Computed values

Calculations on interstitial Al in Pt5Ge [C2/m] with DFT-r2SCAN (remark: with one Ge atom pushed out of its site) yield a voltage for one added Al atom of 0.11 V and a volume that one added Al atom takes up of 21.2 Å³. Calculations on an aluminum interstitial (Al_i) in CGaZr3 [Cmcm, orthorhombic] with DFT-r2SCAN (remark: with one Ga atom pushed out of its site) yield a voltage for one added Al atom of -0.91 V and a volume that one added Al atom takes up of 21.9 Å³. With r2SCAN+rVV10, we obtain for interstitial Al in Cd5Te4Se [P3m1] (remark: with one Cd atom pushed out of its site, may include the filling of a band) a voltage for one added Al atom of -0.57 V.